Calculated properties

crystal, system, functional, remark, result
hydroxylated α-Al₂O₃(0001) surface with 15.3 bridging OH groups per nm², "surface O atom (bonded to H and 2 Al, and to Hf of the adsorbate; donating an H bond to N; level with the adsorbate-free surface's top heavy atom) beside the adsorbed product of the step O-H* + O-Hf(NEtMe)3* → (O)2Hf(NEtMe)2* + HNEtMe (earlier: Hf(NEtMe)4 binds at O-H and loses NEtMe as HNEtMe), surface coverage 0.73 nm⁻²", r2SCAN+rVV10, the product may have lower forms, bond length O-H 0.98 Å; shortest bond length O-Al 1.85 Å; longest bond length O-Al 1.98 Å; bond length O-Hf (to the adsorbate) 2.29 Å; hydrogen-bond length from H to its acceptor (donated to N) 1.91 Å
"hydroxylated monoclinic HfO2(-111), with 2.3 terminal OH and 2.3 bridging OH per nm²", "surface O atom (bonded to 2 H and Hf; donating an H bond to Cl; 0.2 Å above the adsorbate-free surface's top heavy atom) beside intact adsorbed TiCl4, coverage 0.76 per nm²", r2SCAN+rVV10, a bond of the surface opens, bond length O-H 0.97 Å; bond length O-Hf 2.27 Å; hydrogen-bond length from H to its acceptor (donated to Cl) 2.49 Å
α-cristobalite SiO₂ (101) with silanol number αOH = 4.9 nm⁻² (single silanols), "surface O atom (bonded to H and Si, and to Hf of the adsorbate; donating an H bond to Cl; 0.2 Å above the adsorbate-free surface's top heavy atom) beside the adsorbed product of the step Ta-O-H* + HfCl4 → Ta-O-HfCl3* + HCl (earlier: TaCl5 binds at O-H and loses Cl as HCl, then H2O replaces the grafted group's Cl with OH, releasing HCl (four times)), surface coverage 0.61 nm⁻²", r2SCAN+rVV10, the product may have lower forms, bond length O-H 0.97 Å; bond length O-Si 1.66 Å; bond length O-Hf (to the adsorbate) 2.61 Å; hydrogen-bond length from H to its acceptor (donated to Cl) 2.37 Å